cubic BaSi2 (space group P4332, No. 212) by r²SCAN -> vibrational free energy (50 K) 35 meV/atom, vibrational free energy (100 K) 31 meV/atom, vibrational free energy (200 K) 13 meV/atom, vibrational free energy (298 K) -15 meV/atom, vibrational free energy (600 K) -145 meV/atom, vibrational free energy (1000 K) -375 meV/atom
rhombohedral Ba3V2Se8 (space group R-3m, No. 166) by HSE06 + spin-orbit coupling -> undoped Seebeck coefficient (900 K) 676 μV/K
hexagonal La3MnGaS7 (space group P63, No. 173) by r²SCAN -> vibrational free energy (50 K) 34 meV/atom, vibrational free energy (100 K) 30 meV/atom, vibrational free energy (200 K) 12 meV/atom, vibrational free energy (298 K) -16 meV/atom, vibrational free energy (600 K) -145 meV/atom, vibrational free energy (1000 K) -376 meV/atom
monoclinic MgMnP2O7 (space group C2, No. 5) by r²SCAN+U -> net moment 0.00 μB/atom
rhombohedral BaGa2As2O7 (space group R32, No. 155) by r²SCAN -> highest phonon frequency 989 cm-1, highest longitudinal phonon frequency at gamma 989 cm-1, mean phonon frequency 342 cm-1, Debye temperature of the mean phonon frequency 656 K, widest phonon gap 181 cm-1, zero point energy 63.6 meV/atom
LiCdPO4 (space group Pna21) by r²SCAN -> highest polar longitudinal frequency 1156 cm-1
tetragonal MgCoCr4O8 (space group I-4m2, No. 119) by r²SCAN+U and HSE06 -> largest longitudinal e 0.15 C/m², largest longitudinal d 0.8 pC/N, largest shear d 1.5 pC/N, size of hydrostatic d 0.0 pC/N, largest longitudinal g 9.7 mV m/N, largest thickness coupling k2 0.1 %
rhombohedral Sr4IrO6 (space group R-3c, No. 167) by r²SCAN (remark: without LO-TO splitting) -> top optical phonon 585 cm-1
orthorhombic K2ZnO2 (space group Ibam, No. 72) by r²SCAN -> rms displacement at 298 K (K, a) 0.144 Å, rms displacement at 298 K (K, b) 0.129 Å, rms displacement at 298 K (K, c) 0.181 Å, rms displacement at 298 K (Zn, a) 0.119 Å, rms displacement at 298 K (Zn, b) 0.125 Å, rms displacement at 298 K (Zn, c) 0.105 Å
tetragonal LiGdCl4 (space group I41/a, No. 88) by r²SCAN -> calculated band gap 3.55 eV
trigonal SrMnIrO6 (space group P312, No. 149) by r²SCAN+U -> rms displacement along one axis at 298 K (Sr) 0.088 Å, rms displacement along one axis at 298 K (Mn) 0.070 Å, rms displacement along one axis at 298 K (Ir) 0.066 Å, rms displacement along one axis at 298 K (O) 0.090 Å
orthorhombic Sr2MnZrS5 (space group Cmc21, No. 36), calculated at 300 K by r²SCAN -> median free path (heat carriers) 13 nm, median speed (heat carriers) 2.1 km/s, median lifetime (heat carriers) 7.0 ps